{"compound": "Zr2YLi2N4", "space_group": "R-3m, No. 166", "method": "PBEsol", "cell volume per atom [A^3/atom]": 11}
{"compound": "BeCo2Ti", "space_group": "Fm-3m, No. 225", "method": "r2SCAN", "G [GPa]": 127, "tensile modulus [GPa]": 317}
{"compound": "rock-salt ThGe", "method": "r2SCAN, for the best-conducting or the mean polarisation", "remark": "above a zero of ε1 at 0.21 eV that is too damped to count", "ħω_p of the lowest plasmon (most conductive polarisation or polarisation average) [eV]": 11.40}
{"compound": "PtIrBa4", "space_group": "R-3m, No. 166", "method": "r2SCAN", "mass density [g/cm³]": 5.77, "formation energy with respect to competing phases [meV per atom]": 55, "cohesive energy Ec [eV/atom]": 3.93, "density of states at the Fermi energy [per eV per atom]": 0.53}
{"compound": "ZnGeTeO6", "space_group": "P42nm", "method": "r2SCAN", "formation enthalpy [eV/atom]": -1.4}
{"compound": "Th2Rh2O7", "space_group": "Fd-3m, No. 227", "method": "HSE06", "cell volume per atom [A^3/atom]": 13}
{"compound": "BiTl", "space_group": "P3m1, No. 156", "method": "r2SCAN+rVV10", "bulk modulus [GPa]": 33}
{"compound": "RbB2AsO6", "space_group": "R-3, No. 148", "system": "(10-14) slab", "method": "r2SCAN", "γ_surf [J m-2]": 0.7}
{"compound": "RuWTa4", "space_group": "Cmmm, No. 65", "method": "r2SCAN", "spin polarization P of the electric current (P < 0 for minority spin) [%]": 0.00, "smallest principal plasma frequency [eV]": 4.31, "free-carrier plasma frequency along the direction where it is highest [eV]": 5.89, "bulk resistivity times mean free path, ρ0λ [10⁻¹⁶ Ω m²]": 13.0, "resistivity–mean free path product along the most favorable axis [10⁻¹⁶ Ω m²]": 10.8, "ρ × λ (worst-case axis) [10⁻¹⁶ Ω m²]": 19.3}
{"compound": "PdSi64", "space_group": "P-43m, No. 215", "system": "(111) slab", "method": "r2SCAN", "remark": "may be polar", "γ_surf [J m-2]": 1.6}
{"compound": "TaSb3O8", "space_group": "P-1, No. 2", "system": "gap: HSE06, wavelength: 193, period: 100, width: 30, height: 150", "method": "an index that was given by hand", "remark": "with an index that was given by hand", "WGP extinction ratio at 193 nm [dB]": 56.8, "optical transmission through the wire-grid polarizer (WGP) at 193 nm [%]": 28, "film n at 193 nm": 2.23, "optical constant k of the film at 193 nm": 1.17}
{"compound": "Ta2Hg2O7", "space_group": "Fd-3m, No. 227", "system": "(331) slab", "method": "r2SCAN", "γ_surf [J m-2]": 1.2}
{"compound": "CuBS2", "space_group": "Pmc21", "method": "r2SCAN", "magnetic moment [μ_B/atom]": 0.0}
{"compound": "Y3CO", "space_group": "Fddd, No. 70", "method": "r2SCAN", "magnetic moment [μ_B/atom]": 0.0}
{"compound": "YFe3RhAs12", "space_group": "P2/c", "method": "r2SCAN", "bulk modulus [GPa]": 130}
{"compound": "Ga3SiAsTeSe2", "space_group": "P3m1, No. 156", "method": "vdW-DF3-opt2", "mass density [g/cm³]": 4.89}
{"compound": "KLuO2", "space_group": "R-3m", "method": "HSE06", "εs": 13}
{"compound": "Te3Se3", "space_group": "R3", "method": "HSEsol", "theoretical smallest valence-to-conduction band separation at the same k-point [eV]": 1.56, "mass density [g/cm³]": 5.70, "formation energy with respect to competing phases [meV per atom]": 8, "measured": "Se0.5Te0.5 (alloy, P3121): optical gap 0.75 eV (approximate, nominal composition, optical absorption)"}
{"compound": "Al6Tl8Si6O24ClF", "space_group": "P23, No. 195", "method": "HSE06", "theoretical smallest valence-to-conduction band separation at the same k-point [eV]": 4.72}
{"compound": "Ta2HfN", "space_group": "Immm, No. 71", "system": "(010) slab", "method": "r2SCAN+rVV10", "γ_surf [J m-2]": 2.4}
{"compound": "BeBON", "space_group": "R3m, No. 160", "method": "r2SCAN", "magnetic moment [μ_B/atom]": 0.0}
{"compound": "Zn2HgCu2Si2Te8", "space_group": "P-4, No. 81", "method": "HSE06", "theoretical smallest valence-to-conduction band separation at the same k-point [eV]": 1.39, "mass density [g/cm³]": 5.83, "formation energy with respect to competing phases [meV per atom]": 20}
{"compound": "Sc2SiBSe", "space_group": "R3m", "method": "PBEsol", "formation enthalpy [eV/atom]": -1.1}
{"compound": "tetragonal tin monophosphide", "method": "r2SCAN, from the Fermi surface", "mean plasma energy ħω_p [eV]": 7.40}
{"compound": "Al3Ga6Cu4Ni2", "space_group": "P4/mmm, No. 123", "system": "spin-orbit: if heavy", "method": "r2SCAN", "electron-phonon resistivity at 300 K along the direction of highest conductivity [micro-ohm cm]": 9.44, "resistivity anisotropy ρ_max/ρ_min": 2.52, "Ziman resistivity ρe-ph at T = 77 K (r²SCAN plus SOC correction, if any) [micro-ohm cm]": 2.05, "relative increase in electron-phonon resistivity with temperature at 300 K in r²SCAN (spin-orbit correction included, if any) [% per K]": 0.358, "τ_Drude (300 K, r2SCAN, SOC-corrected where applicable) [fs]": 10.4, "bare plasma frequency from the r2SCAN functional, after any correction for spin-orbit effects [eV]": 6.32}
{"compound": "Bi4Ti3O12", "space_group": "Pc", "method": "r2SCAN", "mass density [g/cm³]": 7.94, "formation energy with respect to competing phases [meV per atom]": -17, "cohesive energy Ec [eV/atom]": 5.30, "measured": "Bi4Ti3O12 (phase not stated): density 7.85 g/cm³ (298 K, orthorhombic crystals)"}
{"compound": "purple plague (AuAl2)", "space_group": "Fm-3m", "system": "(111) surface", "method": "r2SCAN", "γ_surf [J m-2]": 1.2}
{"compound": "ZnIr2Fe2Ti2Si", "space_group": "P4mm, No. 99", "method": "r2SCAN", "mass density [g/cm³]": 11.20, "formation energy with respect to competing phases [meV per atom]": 77, "cohesive energy Ec [eV/atom]": 5.46}
{"compound": "Ta2Zr2O9", "space_group": "Amm2, No. 38", "method": "HSE06", "magnetic moment [μ_B/atom]": 0.0}
{"compound": "Ho2CsTe3", "space_group": "P63/mmc, No. 194", "method": "r2SCAN", "remark": "4f moments left out", "magnetic moment [μ_B/atom]": 0.0}
{"compound": "SrAl2C2", "space_group": "P-3m1", "system": "carriers: electrons", "method": "a model fitted to full electron-phonon transport (PBEsol, on bands fitted to HSE06's)", "(S²σ)_max for electrons [μW/(cm K²)]": 22}
{"compound": "PtSi2P2", "space_group": "C2/c", "method": "r2SCAN", "G [GPa]": 84, "tensile modulus [GPa]": 209}